Relaxed structures from a DFT study of Pt at the coincidence interface of Mo(110) with TiN(001)

They can include metastable forms and reference structures, such as a clean host or a free molecule. Learned potentials proposed many of the starting structures, and made any amorphous part.

A periodic cell (Mo70N40PtTi40), relaxed in r2SCAN with the first 32 atoms held:
151
Lattice="8.1857 0 0 1.819 10.29 0 0 0 22.2019" pbc="T T T"
N 4.09 0.006 18.455
N 6.087 2.063 18.514
N 3.911 8.24 18.514
N 8.182 0.006 18.633
Ti 6.169 0.065 18.627
Ti 4.034 2.012 18.583
Ti 6.021 4.099 18.626
Ti 3.978 6.204 18.626
Ti 5.964 8.291 18.583
Ti 3.829 10.238 18.627
N 2.019 2.012 18.674
Ti 8.172 2.114 18.725
N 4.009 4.093 18.707
N 8.087 4.115 18.713
Ti 1.993 4.153 18.685
N 1.911 6.188 18.713
N 5.989 6.21 18.707
Ti 8.005 6.15 18.685
Ti 1.826 8.189 18.725
N 7.979 8.291 18.674
Mo 4.085 3.926 20.912
Mo 5.914 6.377 20.912
Mo 2.296 1.406 21.02
Mo 7.702 8.897 21.02
Mo 7.676 1.219 21.227
Mo 5.025 1.287 21.184
Mo 6.89 3.856 21.203
Mo 3.109 6.447 21.203
Mo 4.973 9.016 21.184
Mo 2.322 9.084 21.227
Mo 1.296 3.853 21.275
Mo 8.702 6.45 21.275
Mo 1.37 0.046 1.149
Mo 4.09 0.007 1.056
Mo 3.176 2.605 1.104
Mo 5.88 2.582 1.09
Mo 2.302 5.147 1.146
Mo 4.999 5.151 1.085
Mo 7.696 5.156 1.147
Mo 4.118 7.722 1.091
Mo 6.821 7.697 1.104
Mo 8.627 10.255 1.149
Mo 0.46 2.553 1.166
Mo 9.537 7.749 1.166
Mo 2.295 1.287 3.338
Mo 4.995 1.295 3.334
Mo 7.718 1.293 3.347
Mo 4.096 3.867 3.337
Mo 6.812 3.868 3.34
Mo 3.185 6.434 3.339
Mo 5.901 6.436 3.337
Mo 2.279 9.01 3.347
Mo 5.001 9.007 3.334
Mo 7.702 9.017 3.339
Mo 1.363 3.863 3.351
Mo 8.634 6.439 3.35
Mo 0.483 2.576 5.545
Mo 5.921 2.597 5.528
Mo 4.076 7.705 5.528
Mo 9.512 7.726 5.545
Mo 1.363 0.003 5.55
Mo 4.089 0.006 5.584
Mo 6.814 0.011 5.551
Mo 3.193 2.583 5.569
Mo 2.269 5.149 5.561
Mo 4.998 5.15 5.579
Mo 7.727 5.154 5.561
Mo 6.803 7.718 5.568
Mo 5.148 1.502 7.72
Mo 4.845 8.801 7.714
Mo 2.294 1.272 7.76
Mo 7.753 1.273 7.761
Mo 1.364 3.796 7.797
Mo 4.113 3.92 7.83
Mo 6.935 3.913 7.769
Mo 3.061 6.389 7.769
Mo 5.884 6.384 7.832
Mo 8.632 6.507 7.797
Mo 2.244 9.032 7.76
Mo 7.703 9.03 7.76
Pt 4.086 0.001 9.478
Mo 1.489 0.05 9.976
Mo 8.345 2.376 10.013
Mo 3.564 2.485 10.021
Mo 6.456 7.811 10.01
Mo 1.659 7.923 10.009
Mo 8.507 10.254 9.975
Mo 5.83 4.124 10.118
Mo 2.065 4.544 10.149
Mo 7.942 5.75 10.148
Mo 4.168 6.175 10.117
N 2.027 0.006 12.116
Ti 4.09 0.005 12.08
N 6.153 0.006 12.116
Ti 6.074 2.065 12.12
Ti 3.926 8.237 12.116
Ti 8.182 0.005 12.225
Ti 1.969 2.092 12.191
N 4.013 2.074 12.153
N 8.124 2.085 12.217
N 1.876 8.217 12.216
N 5.988 8.227 12.15
Ti 8.031 8.21 12.191
Ti 3.987 4.144 12.278
N 6.032 4.103 12.267
Ti 8.087 4.105 12.297
N 1.942 4.153 12.309
N 8.059 6.148 12.309
Ti 1.913 6.197 12.295
N 3.97 6.199 12.266
Ti 6.014 6.159 12.275
N 4.09 0.005 14.245
Ti 2.045 0 14.259
Ti 6.135 0.012 14.258
N 8.183 0.006 14.328
N 1.994 2.061 14.337
Ti 4.035 2.052 14.302
N 6.085 2.059 14.286
Ti 8.134 2.065 14.33
Ti 1.865 8.236 14.331
N 3.915 8.243 14.285
Ti 5.964 8.25 14.302
N 8.004 8.241 14.336
Ti 1.954 4.127 14.397
N 3.996 4.122 14.385
Ti 6.039 4.106 14.364
N 8.088 4.122 14.396
N 1.912 6.18 14.396
Ti 3.961 6.196 14.365
N 6.003 6.18 14.384
Ti 8.045 6.176 14.397
N 2.04 0.005 16.447
Ti 4.089 0.007 16.435
N 6.14 0.007 16.447
Ti 8.182 0.006 16.483
Ti 1.991 2.049 16.518
Ti 6.096 2.05 16.467
N 4.042 2.06 16.456
N 8.14 2.058 16.501
N 1.95 4.117 16.549
Ti 3.995 4.112 16.537
N 6.048 4.122 16.508
Ti 8.096 4.108 16.522
Ti 1.902 6.194 16.522
N 3.951 6.181 16.508
Ti 6.004 6.191 16.537
N 8.049 6.186 16.549
N 1.859 8.244 16.502
N 5.956 8.242 16.455
Ti 3.902 8.252 16.466
Ti 8.007 8.254 16.518

A periodic cell (Mo70N40PtTi40), relaxed in r2SCAN with the first 32 atoms held:
151
Lattice="8.1857 0 0 1.819 10.29 0 0 0 22.2019" pbc="T T T"
N 4.09 0.006 18.455
N 6.087 2.063 18.514
N 3.911 8.24 18.514
N 8.182 0.006 18.633
Ti 6.169 0.065 18.627
Ti 4.034 2.012 18.583
Ti 6.021 4.099 18.626
Ti 3.978 6.204 18.626
Ti 5.964 8.291 18.583
Ti 3.829 10.238 18.627
N 2.019 2.012 18.674
Ti 8.172 2.114 18.725
N 4.009 4.093 18.707
N 8.087 4.115 18.713
Ti 1.993 4.153 18.685
N 1.911 6.188 18.713
N 5.989 6.21 18.707
Ti 8.005 6.15 18.685
Ti 1.826 8.189 18.725
N 7.979 8.291 18.674
Mo 4.085 3.926 20.912
Mo 5.914 6.377 20.912
Mo 2.296 1.406 21.02
Mo 7.702 8.897 21.02
Mo 7.676 1.219 21.227
Mo 5.025 1.287 21.184
Mo 6.89 3.856 21.203
Mo 3.109 6.447 21.203
Mo 4.973 9.016 21.184
Mo 2.322 9.084 21.227
Mo 1.296 3.853 21.275
Mo 8.702 6.45 21.275
Mo 5.885 2.539 1.092
Mo 3.179 2.561 1.101
Mo 2.307 5.101 1.143
Mo 5 5.105 1.087
Mo 7.697 5.112 1.148
Mo 6.823 7.649 1.097
Mo 4.122 7.679 1.086
Mo 8.628 10.211 1.147
Mo 5.909 10.255 1.052
Mo 1.367 0.004 1.152
Mo 0.457 2.51 1.16
Mo 9.546 7.701 1.163
Mo 2.286 1.212 3.328
Mo 4.999 1.214 3.331
Mo 1.369 3.776 3.347
Mo 4.112 3.777 3.341
Mo 6.819 3.783 3.345
Mo 3.196 6.351 3.341
Mo 5.904 6.352 3.335
Mo 8.647 6.351 3.347
Mo 2.288 8.926 3.338
Mo 5.011 8.917 3.32
Mo 7.716 8.923 3.321
Mo 7.711 1.216 3.353
Mo 2.31 5.016 5.543
Mo 7.738 5.032 5.534
Mo 1.356 7.607 5.542
Mo 4.094 7.599 5.541
Mo 5.892 10.136 5.497
Mo 3.167 10.168 5.533
Mo 8.643 10.154 5.544
Mo 5.9 2.44 5.585
Mo 0.454 2.459 5.561
Mo 3.188 2.467 5.56
Mo 5.023 5.022 5.586
Mo 6.821 7.586 5.567
Mo 4.868 0.922 7.616
Mo 3.165 6.242 7.734
Mo 8.755 6.307 7.726
Mo 2.262 1.141 7.753
Mo 7.739 1.115 7.757
Mo 1.4 3.678 7.778
Mo 4.145 3.711 7.814
Mo 6.961 3.879 7.78
Mo 5.928 6.309 7.824
Mo 4.914 8.793 7.804
Mo 7.702 8.774 7.83
Mo 2.275 8.908 7.763
Pt 5.923 2.162 9.496
Mo 3.338 2.311 9.939
Mo 8.541 2.305 10.009
Mo 8.427 9.989 9.973
Mo 3.616 10.135 9.98
Mo 2.083 4.622 10.055
Mo 7.797 6.246 10.133
Mo 4.079 6.512 10.138
Mo 1.771 7.918 10.081
Mo 6.053 8.304 10.119
Mo 5.856 4.604 10.185
Ti 4.082 0.095 12.077
N 6.138 0.079 12.139
N 3.999 2.149 12.112
Ti 6.07 2.142 12.11
N 8.126 2.152 12.145
N 2.027 0.072 12.19
Ti 8.183 0.067 12.158
Ti 1.967 2.14 12.231
Ti 3.958 4.222 12.209
Ti 8.08 4.213 12.183
Ti 3.892 8.329 12.245
Ti 7.996 8.3 12.241
N 1.926 4.229 12.257
N 6.013 4.208 12.254
Ti 1.887 6.253 12.303
N 3.933 6.279 12.307
Ti 5.977 6.29 12.316
N 8.023 6.254 12.289
N 1.858 8.286 12.259
N 5.947 8.339 12.251
Ti 2.033 0.059 14.313
N 4.08 0.068 14.252
Ti 6.129 0.069 14.287
N 8.169 0.065 14.309
N 1.984 2.118 14.344
Ti 4.029 2.113 14.291
N 6.076 2.114 14.277
Ti 8.121 2.121 14.271
Ti 6.029 4.163 14.335
N 3.897 8.293 14.345
Ti 5.947 8.313 14.339
Ti 1.938 4.177 14.373
N 3.983 4.172 14.358
N 8.075 4.173 14.352
N 1.893 6.234 14.398
Ti 3.94 6.236 14.389
N 5.987 6.231 14.403
Ti 8.032 6.227 14.385
Ti 1.845 8.295 14.36
N 7.991 8.295 14.364
Ti 4.087 0.037 16.447
N 2.033 0.035 16.463
N 6.134 0.035 16.453
Ti 8.175 0.041 16.498
Ti 1.982 2.083 16.501
N 4.037 2.086 16.453
Ti 6.094 2.08 16.456
N 8.134 2.087 16.485
N 1.943 4.144 16.537
Ti 3.99 4.133 16.54
N 6.041 4.146 16.499
Ti 8.089 4.131 16.524
Ti 1.891 6.21 16.525
N 3.944 6.202 16.519
Ti 6 6.207 16.541
N 8.042 6.207 16.544
N 1.851 8.271 16.515
Ti 3.89 8.278 16.469
N 5.95 8.267 16.471
Ti 8.005 8.278 16.519

A periodic cell (Mo69N40PtTi40), relaxed in r2SCAN with the first 32 atoms held:
150
Lattice="8.1857 0 0 1.819 10.29 0 0 0 22.2019" pbc="T T T"
N 4.09 0.006 18.455
N 6.087 2.063 18.514
N 3.911 8.24 18.514
N 8.182 0.006 18.633
Ti 6.169 0.065 18.627
Ti 4.034 2.012 18.583
Ti 6.021 4.099 18.626
Ti 3.978 6.204 18.626
Ti 5.964 8.291 18.583
Ti 3.829 10.238 18.627
N 2.019 2.012 18.674
Ti 8.172 2.114 18.725
N 4.009 4.093 18.707
N 8.087 4.115 18.713
Ti 1.993 4.153 18.685
N 1.911 6.188 18.713
N 5.989 6.21 18.707
Ti 8.005 6.15 18.685
Ti 1.826 8.189 18.725
N 7.979 8.291 18.674
Mo 4.085 3.926 20.912
Mo 5.914 6.377 20.912
Mo 2.296 1.406 21.02
Mo 7.702 8.897 21.02
Mo 7.676 1.219 21.227
Mo 5.025 1.287 21.184
Mo 6.89 3.856 21.203
Mo 3.109 6.447 21.203
Mo 4.973 9.016 21.184
Mo 2.322 9.084 21.227
Mo 1.296 3.853 21.275
Mo 8.702 6.45 21.275
Mo 4.095 0.006 1.071
Mo 3.18 2.605 1.118
Mo 5.884 2.581 1.105
Mo 5.004 5.152 1.1
Mo 4.122 7.724 1.103
Mo 6.824 7.699 1.119
Mo 1.373 0.045 1.167
Mo 0.463 2.554 1.177
Mo 2.309 5.148 1.155
Mo 7.7 5.158 1.158
Mo 9.543 7.75 1.179
Mo 8.633 10.257 1.163
Mo 2.3 1.288 3.36
Mo 5.003 1.296 3.361
Mo 7.721 1.296 3.374
Mo 1.366 3.862 3.375
Mo 4.107 3.866 3.361
Mo 6.816 3.869 3.364
Mo 3.197 6.436 3.365
Mo 5.908 6.444 3.364
Mo 8.646 6.442 3.369
Mo 2.291 9.01 3.378
Mo 5.014 9.008 3.368
Mo 7.718 9.014 3.366
Mo 1.371 0.016 5.585
Mo 6.819 0.006 5.595
Mo 0.472 2.577 5.571
Mo 3.201 2.585 5.604
Mo 5.915 2.578 5.584
Mo 2.296 5.154 5.574
Mo 5.011 5.154 5.607
Mo 7.727 5.155 5.585
Mo 4.12 7.733 5.594
Mo 6.832 7.716 5.621
Mo 9.547 7.729 5.585
Mo 5.926 10.288 5.6
Mo 2.305 1.292 7.794
Mo 7.737 1.258 7.813
Mo 1.359 3.821 7.796
Mo 4.113 3.896 7.849
Mo 6.907 3.89 7.773
Mo 3.133 6.417 7.779
Mo 8.7 6.454 7.797
Mo 2.279 9.035 7.799
Mo 4.974 9.022 7.816
Mo 5.052 1.354 7.86
Mo 5.915 6.417 7.888
Mo 7.721 8.962 7.864
Mo 6.448 0.16 9.922
Mo 3.721 2.061 10.027
Mo 8.354 2.448 9.996
Mo 1.768 7.839 10.008
Mo 3.581 10.164 9.962
Mo 5.77 4.056 10.093
Mo 2.163 4.505 10.105
Mo 7.799 5.824 10.058
Mo 4.215 6.184 10.082
Pt 6.053 8.271 10.092
Ti 4.085 0.007 12.038
N 6.137 -0.001 12.124
Ti 8.176 0.004 12.083
Ti 1.989 2.078 12.123
Ti 6.083 2.054 12.117
Ti 3.905 8.234 12.134
Ti 7.991 8.23 12.087
N 4.023 2.049 12.196
N 8.139 2.08 12.183
Ti 3.986 4.127 12.213
N 6.031 4.101 12.25
Ti 8.086 4.128 12.188
Ti 1.892 6.196 12.202
Ti 5.998 6.186 12.216
N 8.024 6.178 12.238
N 1.845 8.231 12.192
N 3.846 10.283 12.157
N 1.949 4.143 12.263
N 3.957 6.196 12.263
N 5.958 8.24 12.265
N 4.085 0.006 14.231
Ti 2.035 0.002 14.271
Ti 6.136 0.006 14.268
N 8.177 0.006 14.273
Ti 4.034 2.048 14.295
N 1.99 2.062 14.309
N 6.086 2.057 14.274
Ti 8.136 2.064 14.295
Ti 6.034 4.107 14.336
N 8.084 4.124 14.347
Ti 8.032 6.184 14.348
Ti 1.847 8.241 14.297
N 3.897 8.242 14.284
N 7.999 8.24 14.298
Ti 1.952 4.124 14.35
N 3.991 4.12 14.357
N 1.9 6.181 14.352
Ti 3.953 6.191 14.351
N 5.994 6.178 14.353
Ti 5.954 8.25 14.351
N 2.036 0.009 16.445
Ti 4.086 0.009 16.437
N 6.138 0.006 16.439
N 4.04 2.061 16.448
Ti 8.18 0.008 16.48
Ti 1.984 2.055 16.505
Ti 6.099 2.052 16.453
N 8.137 2.059 16.48
N 1.946 4.12 16.526
Ti 3.989 4.114 16.53
N 6.045 4.121 16.494
Ti 8.096 4.11 16.509
Ti 1.894 6.19 16.508
N 3.946 6.179 16.499
Ti 6.004 6.185 16.526
N 8.046 6.184 16.525
N 1.854 8.245 16.482
N 5.953 8.242 16.46
Ti 3.892 8.251 16.456
Ti 8.01 8.25 16.51

A periodic cell (Mo70N40PtTi40), relaxed in r2SCAN with the first 32 atoms held:
151
Lattice="8.1857 0 0 1.819 10.29 0 0 0 22.2019" pbc="T T T"
N 4.09 0.006 18.455
N 6.087 2.063 18.514
N 3.911 8.24 18.514
N 8.182 0.006 18.633
Ti 6.169 0.065 18.627
Ti 4.034 2.012 18.583
Ti 6.021 4.099 18.626
Ti 3.978 6.204 18.626
Ti 5.964 8.291 18.583
Ti 3.829 10.238 18.627
N 2.019 2.012 18.674
Ti 8.172 2.114 18.725
N 4.009 4.093 18.707
N 8.087 4.115 18.713
Ti 1.993 4.153 18.685
N 1.911 6.188 18.713
N 5.989 6.21 18.707
Ti 8.005 6.15 18.685
Ti 1.826 8.189 18.725
N 7.979 8.291 18.674
Mo 4.085 3.926 20.912
Mo 5.914 6.377 20.912
Mo 2.296 1.406 21.02
Mo 7.702 8.897 21.02
Mo 7.676 1.219 21.227
Mo 5.025 1.287 21.184
Mo 6.89 3.856 21.203
Mo 3.109 6.447 21.203
Mo 4.973 9.016 21.184
Mo 2.322 9.084 21.227
Mo 1.296 3.853 21.275
Mo 8.702 6.45 21.275
Mo 1.331 0.043 1.147
Mo 4.051 0.004 1.051
Mo 3.137 2.599 1.101
Mo 5.841 2.574 1.086
Mo 2.261 5.139 1.144
Mo 4.96 5.142 1.084
Mo 7.654 5.152 1.137
Mo 4.081 7.718 1.091
Mo 6.782 7.689 1.098
Mo 8.59 10.251 1.143
Mo 8.603 2.55 1.163
Mo 9.499 7.745 1.158
Mo 2.207 1.282 3.338
Mo 4.918 1.293 3.321
Mo 7.637 1.282 3.34
Mo 1.284 3.855 3.34
Mo 4.019 3.855 3.333
Mo 6.73 3.859 3.343
Mo 3.113 6.421 3.333
Mo 5.824 6.422 3.324
Mo 8.557 6.428 3.342
Mo 2.207 8.999 3.337
Mo 4.925 8.998 3.324
Mo 7.627 9.003 3.323
Mo 5.791 2.556 5.53
Mo 8.529 2.568 5.547
Mo 2.165 5.131 5.544
Mo 7.601 5.133 5.543
Mo 3.986 7.686 5.514
Mo 9.406 7.698 5.51
Mo 5.787 10.279 5.54
Mo 8.518 10.281 5.529
Mo 1.246 0.015 5.552
Mo 3.067 2.587 5.557
Mo 4.891 5.126 5.587
Mo 6.696 7.699 5.553
Mo 2.081 8.939 7.645
Mo 4.845 1.24 7.691
Mo 8.504 6.472 7.749
Mo 4.778 8.883 7.671
Mo 7.558 1.258 7.761
Mo 2.162 1.457 7.766
Mo 6.715 3.803 7.785
Mo 1.177 3.862 7.77
Mo 4.014 3.923 7.848
Mo 2.973 6.401 7.755
Mo 5.784 6.387 7.845
Mo 7.557 8.986 7.793
Pt 0.91 0.022 9.71
Mo 5.291 10.174 9.669
Mo 1.651 7.771 9.945
Mo 6.286 0.075 10.043
Mo 8.12 2.542 9.979
Mo 6.408 7.896 10.036
Mo 4.35 2.297 10.102
Mo 2.217 4.313 10.093
Mo 8.022 5.718 10.124
Mo 4.082 6.205 10.133
Mo 5.876 4.301 10.221
Ti 2.077 2.039 11.952
Ti 3.982 8.283 12.049
Ti 0.098 -0.001 12.178
N 2.166 0.015 12.199
Ti 4.211 -0.001 12.197
N 4.124 2.078 12.224
Ti 6.188 2.079 12.175
N 8.229 2.07 12.172
Ti 1.96 6.178 12.239
N 1.942 8.218 12.166
N 6.056 8.22 12.206
Ti 8.104 8.21 12.168
N 8.069 10.288 12.186
N 2.025 4.101 12.266
Ti 4.036 4.144 12.307
N 6.098 4.134 12.324
Ti 8.169 4.095 12.263
N 8.114 6.142 12.293
N 4.009 6.219 12.267
Ti 6.071 6.192 12.31
N 0.06 0.003 14.307
Ti 2.098 0.008 14.321
N 4.149 0.005 14.29
Ti 6.209 0.003 14.296
N 2.052 2.06 14.32
Ti 4.086 2.06 14.32
N 6.147 2.058 14.318
Ti 8.207 2.058 14.317
Ti 1.92 8.236 14.318
N 3.961 8.245 14.283
Ti 6.008 8.242 14.318
N 8.058 8.236 14.338
Ti 2.007 4.108 14.379
N 4.045 4.127 14.395
Ti 6.088 4.114 14.381
N 8.144 4.117 14.384
N 1.956 6.176 14.368
Ti 3.997 6.203 14.357
N 6.049 6.18 14.399
Ti 8.098 6.176 14.389
Ti 4.114 0.006 16.438
Ti 0.027 0.004 16.474
N 2.066 0.007 16.467
N 6.166 0.004 16.46
Ti 2.013 2.053 16.535
N 4.067 2.062 16.464
Ti 6.129 2.052 16.471
N 8.168 2.057 16.495
N 1.975 4.117 16.541
Ti 4.017 4.114 16.532
N 6.074 4.122 16.517
Ti 8.126 4.109 16.521
Ti 1.925 6.194 16.513
N 3.975 6.182 16.508
Ti 6.03 6.187 16.536
N 8.075 6.183 16.544
N 1.884 8.242 16.496
Ti 3.922 8.25 16.473
N 5.982 8.24 16.466
Ti 8.037 8.247 16.525

A periodic cell (Mo69N40PtTi40), relaxed in r2SCAN with the first 32 atoms held:
150
Lattice="8.1857 0 0 1.819 10.29 0 0 0 22.2019" pbc="T T T"
N 4.09 0.006 18.455
N 6.087 2.063 18.514
N 3.911 8.24 18.514
N 8.182 0.006 18.633
Ti 6.169 0.065 18.627
Ti 4.034 2.012 18.583
Ti 6.021 4.099 18.626
Ti 3.978 6.204 18.626
Ti 5.964 8.291 18.583
Ti 3.829 10.238 18.627
N 2.019 2.012 18.674
Ti 8.172 2.114 18.725
N 4.009 4.093 18.707
N 8.087 4.115 18.713
Ti 1.993 4.153 18.685
N 1.911 6.188 18.713
N 5.989 6.21 18.707
Ti 8.005 6.15 18.685
Ti 1.826 8.189 18.725
N 7.979 8.291 18.674
Mo 4.085 3.926 20.912
Mo 5.914 6.377 20.912
Mo 2.296 1.406 21.02
Mo 7.702 8.897 21.02
Mo 7.676 1.219 21.227
Mo 5.025 1.287 21.184
Mo 6.89 3.856 21.203
Mo 3.109 6.447 21.203
Mo 4.973 9.016 21.184
Mo 2.322 9.084 21.227
Mo 1.296 3.853 21.275
Mo 8.702 6.45 21.275
Mo 3.179 2.594 1.118
Mo 5.884 2.571 1.105
Mo 5.002 5.141 1.1
Mo 4.121 7.716 1.101
Mo 6.823 7.689 1.115
Mo 5.912 10.289 1.071
Mo 1.37 0.038 1.165
Mo 0.461 2.544 1.176
Mo 2.306 5.135 1.155
Mo 7.698 5.147 1.157
Mo 9.543 7.74 1.178
Mo 8.631 10.247 1.163
Mo 2.293 1.272 3.362
Mo 5 1.278 3.365
Mo 7.721 1.276 3.383
Mo 1.366 3.845 3.371
Mo 4.107 3.845 3.364
Mo 6.818 3.848 3.364
Mo 3.193 6.418 3.365
Mo 5.907 6.422 3.358
Mo 8.642 6.425 3.368
Mo 2.287 8.994 3.374
Mo 5.01 8.99 3.359
Mo 7.717 9.002 3.361
Mo 5.912 2.545 5.604
Mo 0.468 2.55 5.577
Mo 3.193 2.562 5.607
Mo 2.284 5.128 5.575
Mo 5.009 5.124 5.602
Mo 7.729 5.123 5.585
Mo 4.107 7.698 5.572
Mo 6.82 7.689 5.592
Mo 9.545 7.706 5.577
Mo 3.195 10.274 5.597
Mo 5.926 10.278 5.587
Mo 8.639 10.264 5.61
Mo 7.748 1.217 7.846
Mo 2.296 1.261 7.797
Mo 5.027 1.319 7.849
Mo 1.355 3.795 7.815
Mo 6.905 3.846 7.795
Mo 4.111 3.859 7.838
Mo 3.121 6.401 7.765
Mo 5.92 6.383 7.839
Mo 8.676 6.448 7.801
Mo 4.994 8.925 7.833
Mo 2.31 8.999 7.798
Mo 7.736 8.963 7.806
Mo 3.711 2.047 10.021
Mo 8.373 2.486 9.961
Mo 1.658 7.86 9.993
Mo 6.234 8.261 10.029
Mo 3.717 10.104 9.973
Pt 6.182 0.182 10.052
Mo 5.729 4.088 10.092
Mo 2.19 4.556 10.078
Mo 7.769 5.857 10.099
Mo 4.256 6.314 10.074
Ti 8.168 0.029 12.033
Ti 4.076 0.015 12.065
Ti 1.985 2.092 12.104
Ti 6.084 2.079 12.126
N 8.132 2.082 12.142
Ti 7.996 8.24 12.139
Ti 3.901 8.263 12.137
N 2.019 0.016 12.178
N 6.137 0.018 12.231
N 4.024 2.058 12.188
Ti 3.985 4.146 12.204
Ti 8.092 4.129 12.184
Ti 1.891 6.208 12.182
Ti 5.996 6.193 12.208
N 1.838 8.251 12.168
N 5.965 8.263 12.213
N 6.029 4.117 12.252
N 1.952 4.157 12.253
N 3.952 6.219 12.255
N 8.03 6.179 12.271
N 4.081 0.017 14.242
Ti 2.027 0.013 14.278
Ti 6.137 0.018 14.332
N 8.178 0.018 14.261
N 1.99 2.073 14.303
Ti 4.035 2.06 14.294
N 6.087 2.072 14.272
Ti 8.137 2.07 14.284
Ti 6.032 4.12 14.338
N 8.085 4.13 14.344
N 1.901 6.193 14.349
Ti 3.95 6.203 14.347
N 7.996 8.247 14.315
Ti 1.847 8.258 14.287
N 3.899 8.253 14.284
Ti 5.955 8.263 14.306
Ti 1.952 4.135 14.354
N 3.992 4.13 14.35
N 5.994 6.19 14.358
Ti 8.036 6.184 14.358
N 2.036 0.013 16.444
Ti 4.085 0.013 16.437
N 6.138 0.011 16.455
Ti 8.181 0.013 16.488
Ti 1.984 2.061 16.503
N 4.038 2.067 16.451
Ti 6.1 2.059 16.452
N 8.139 2.063 16.477
N 1.946 4.124 16.524
Ti 3.989 4.121 16.524
N 6.045 4.128 16.494
Ti 8.097 4.115 16.503
Ti 1.895 6.195 16.512
N 3.947 6.185 16.496
Ti 6.003 6.191 16.533
N 8.046 6.187 16.529
N 1.855 8.249 16.481
N 5.952 8.245 16.454
Ti 3.891 8.254 16.453
Ti 8.01 8.252 16.506

A periodic cell (Mo69N40PtTi40), relaxed in r2SCAN with the first 32 atoms held:
150
Lattice="8.1857 0 0 1.819 10.29 0 0 0 22.2019" pbc="T T T"
N 4.09 0.006 18.455
N 6.087 2.063 18.514
N 3.911 8.24 18.514
N 8.182 0.006 18.633
Ti 6.169 0.065 18.627
Ti 4.034 2.012 18.583
Ti 6.021 4.099 18.626
Ti 3.978 6.204 18.626
Ti 5.964 8.291 18.583
Ti 3.829 10.238 18.627
N 2.019 2.012 18.674
Ti 8.172 2.114 18.725
N 4.009 4.093 18.707
N 8.087 4.115 18.713
Ti 1.993 4.153 18.685
N 1.911 6.188 18.713
N 5.989 6.21 18.707
Ti 8.005 6.15 18.685
Ti 1.826 8.189 18.725
N 7.979 8.291 18.674
Mo 4.085 3.926 20.912
Mo 5.914 6.377 20.912
Mo 2.296 1.406 21.02
Mo 7.702 8.897 21.02
Mo 7.676 1.219 21.227
Mo 5.025 1.287 21.184
Mo 6.89 3.856 21.203
Mo 3.109 6.447 21.203
Mo 4.973 9.016 21.184
Mo 2.322 9.084 21.227
Mo 1.296 3.853 21.275
Mo 8.702 6.45 21.275
Mo 5.887 2.544 1.107
Mo 3.182 2.566 1.118
Mo 5.005 5.112 1.102
Mo 4.125 7.686 1.101
Mo 6.826 7.658 1.114
Mo 5.914 10.26 1.07
Mo 1.372 0.005 1.168
Mo 0.463 2.515 1.175
Mo 2.311 5.106 1.157
Mo 7.702 5.118 1.159
Mo 9.545 7.708 1.178
Mo 8.633 10.216 1.163
Mo 2.303 1.214 3.359
Mo 5.007 1.218 3.364
Mo 7.722 1.223 3.375
Mo 1.375 3.787 3.378
Mo 4.114 3.788 3.366
Mo 6.822 3.793 3.369
Mo 3.197 6.363 3.361
Mo 5.915 6.363 3.364
Mo 8.649 6.366 3.371
Mo 2.295 8.939 3.374
Mo 5.021 8.93 3.361
Mo 7.72 8.939 3.359
Mo 0.479 2.461 5.573
Mo 3.209 2.473 5.606
Mo 5.916 2.476 5.604
Mo 2.306 5.034 5.577
Mo 5.011 5.042 5.615
Mo 7.732 5.027 5.591
Mo 1.361 7.615 5.575
Mo 4.113 7.611 5.581
Mo 6.835 7.606 5.614
Mo 3.195 10.186 5.577
Mo 5.926 10.184 5.585
Mo 8.64 10.176 5.603
Mo 7.732 1.139 7.795
Mo 2.302 1.167 7.801
Mo 1.383 3.684 7.802
Mo 6.895 3.714 7.79
Mo 3.158 6.279 7.782
Mo 8.741 6.31 7.768
Mo 4.952 8.82 7.8
Mo 2.285 8.912 7.799
Mo 5.008 1.108 7.863
Mo 4.134 3.766 7.892
Mo 5.947 6.271 7.87
Mo 7.72 8.822 7.859
Mo 3.637 2.14 9.928
Mo 6.429 0.099 9.976
Mo 8.358 2.374 9.969
Mo 1.979 4.682 10.042
Mo 3.6 10.114 9.966
Pt 5.884 4.178 10.114
Mo 7.721 6.265 10.082
Mo 4.195 6.527 10.085
Mo 1.667 7.919 10.064
Mo 6.099 8.344 10.117
Ti 6.066 2.143 12.034
Ti 4.068 0.098 12.087
Ti 8.162 0.07 12.114
Ti 1.97 2.147 12.09
N 4.011 2.143 12.132
Ti 3.973 4.197 12.136
N 2.013 0.069 12.166
N 6.129 0.09 12.161
N 8.118 2.149 12.164
N 1.932 4.203 12.223
Ti 8.06 4.199 12.167
Ti 1.885 6.238 12.212
Ti 5.975 6.22 12.228
N 1.833 8.289 12.214
Ti 3.881 8.304 12.17
N 5.936 8.33 12.243
Ti 7.981 8.299 12.192
N 6.012 4.185 12.309
N 3.946 6.247 12.253
N 8.012 6.237 12.273
N 4.073 0.063 14.244
Ti 2.021 0.057 14.279
Ti 6.125 0.069 14.276
N 8.165 0.059 14.283
N 1.98 2.113 14.293
Ti 4.024 2.11 14.285
N 6.074 2.111 14.252
Ti 8.12 2.116 14.28
Ti 1.94 4.166 14.338
N 3.977 4.166 14.329
N 8.078 4.165 14.333
Ti 3.942 6.224 14.345
Ti 1.837 8.288 14.311
N 3.891 8.284 14.306
Ti 5.945 8.303 14.308
N 7.985 8.288 14.335
Ti 6.026 4.153 14.386
N 1.89 6.226 14.357
N 5.982 6.227 14.359
Ti 8.024 6.218 14.365
N 2.031 0.031 16.445
Ti 4.079 0.033 16.435
N 6.132 0.03 16.443
N 4.035 2.084 16.444
Ti 8.176 0.033 16.479
Ti 1.98 2.079 16.504
Ti 6.093 2.075 16.458
N 8.132 2.082 16.478
N 1.942 4.14 16.518
Ti 3.982 4.134 16.53
N 6.039 4.143 16.503
Ti 8.093 4.13 16.504
Ti 1.892 6.21 16.511
N 3.941 6.201 16.498
Ti 5.995 6.208 16.53
N 8.04 6.205 16.532
N 1.85 8.266 16.49
Ti 3.886 8.271 16.46
N 5.947 8.265 16.456
Ti 8.005 8.272 16.505
